{"compound": "tetragonal Sr2H2BrI", "space_group": "P4mm, #99", "method": "AFQMC", "cohesive energy per atom [eV/atom]": 3.291}